Simulation summary

Within PBEsol ΔSCF on HSE06 geometries, a Hf atom (bonded to 6 O at 1.94 to 2.59 Å and 1 Si at 2.96 Å; 2.0 Å from the defect's centre; 1.3 Å into the orthorhombic Hf0.5Zr0.5O2 from the interface) at an O vacancy (charge 0; 0.4 Å into the orthorhombic Hf0.5Zr0.5O2 from the interface) in a stack of orthorhombic Hf0.5Zr0.5O2(100)/amorphous SiO2 stack (remark: atoms' shifts narrowly missed their lab check; one small model of the interface; the alloy is an ordered stand-in; the frozen core made Hf's shifts 21% too large in test molecules) is found to have a chemical shift of the Hf 4f line relative to its mean in defect-free orthorhombic Hf0.5Zr0.5O2 of -0.29 eV, an initial-state part of the Hf 4f shift relative to the mean line inside the orthorhombic Hf0.5Zr0.5O2 without the defect of -0.26 eV and a core-hole screening contribution to the Hf 4f BE shift, referenced to the average over interior sites of defect-free o-Hf0.5Zr0.5O2 of -0.03 eV.
the reaction Rh(CH2CHCH2)(CO)2* → Rh(CO)2* + CH2CHCH2* on Rh(211) precovered with 7.5 NH per nm² (1.07 nm² cell) was studied in harmonic transition-state theory on optB88-vdW//rev-vdW-DF2 (remark: the same calculation in rev-vdW-DF2 missed its lab check on clean surfaces' barriers; the layer rearranges into a higher form than its reference, and a lower one may exist; may be too fast, as any rise to the separated fragments isn't counted), where its log10 of the forward rate coefficient in s⁻¹ at 200 °C equals 8.8, its log10 of the forward rate coefficient in s⁻¹ at 300 °C equals 9.6, its log10 of the forward rate coefficient in s⁻¹ at 400 °C equals 10.2 and its decadic logarithm of the reactive sticking coefficient at 300 °C in the absence of blocking by the layer equals 0.0.